Within r2SCAN, BaYGa2 (space group P4/mmm) is found to have a states at the Fermi level of 0.60 per eV per atom. Within r2SCAN, HfTiCAs (space group P-3m1) is found to have a states at the Fermi level of 0.60 per eV per atom.